Calculated properties

* CoPt5 in No. 123: r2SCAN mean imaginary part of the interband dielectric function from 800 to 2500 nm 57
* BaMnS2 in P4/nmm: r2SCAN+rVV10 (remark: elastically unstable) ρ 4.35 g/cm^3; vs experiment: BaMnS2 (SrZnO2 type, Pnma): density 4.19 g/cm³ (X-ray diffraction)
* Li4NiSi2O7 in No. 1: r2SCAN+U nickel electric field gradient (Vzz) -9.51 ×10²¹ V/m², ηQ(Ni) 0.30, Ni quadrupolar coupling magnitude 37.3 MHz, maximum nickel nuclear quadrupole resonance (NQR) frequency 18.9 MHz
* TiVZn4 in No. 123: r2SCAN electronic density of states at the Fermi level N(EF) 0.31 per eV per atom
* Rh7Al3 in No. 12: r2SCAN absorption cross section per particle volume (C_abs/V) for a small sphere immersed in water, 400 to 700 nm 12 μm²/μm³, absorption cross section per particle volume (C_abs/V) for a small sphere immersed in water, 700 to 1350 nm 3.3 μm²/μm³
* VSbO2F6 in No. 2: r2SCAN+rVV10 stiffness coefficient c44 12.5 GPa, stiffness coefficient c55 15.3 GPa, stiffness coefficient c66 17.3 GPa, stiffness coefficient c14 0.6 GPa, stiffness coefficient c15 -0.1 GPa, stiffness coefficient c16 -4.4 GPa
* CaSb3F15 in No. 19: r2SCAN shifted to the HSE06 gap energy at which direct absorption first reaches 1 per micrometre 6.01 eV, theoretical absorption onset energy minus bandgap 0.17 eV, energy at which direct absorption first reaches 10 per micrometre 6.08 eV, direct contribution to the absorption coefficient at 589 nm 0.00 per μm, maximum theoretical PV efficiency for a 0.5-micrometer-thick absorber (direct absorption only) 0.0 %
* Ti3Ni3Rh in P63/m: r2SCAN average Ti Bader charge 1.34 e, average Ni Bader charge -0.69 e, average Rh Bader charge -1.94 e